DFT results

Q: What does transition-state theory on ωB97M-V//r2SCAN+rVV10 give for the reaction O-H* + GaCl3 → O-GaCl2* + HCl at a full inhibitor layer of aniline (bound by aniline + OH* → C6H6N* + H2O; 4.2 per nm²), less one molecule per cell, on a-HfO$_2$ slab with 6.7 surface OH per nm² (1.19 nm² slab cell, gas phase at 10 Pa) (remark: not checked against measurements; one patch of a glass that a learned potential made; with estimated vibrations)?
A: The log10 of the net turnover frequency in s⁻¹ at 150 °C, neglecting competing reactions is 4.3, the log10 of the net turnover frequency in s⁻¹ at 250 °C, neglecting competing reactions is 4.2 and the log10 of the net turnover frequency in s⁻¹ at 350 °C, neglecting competing reactions is 4.1.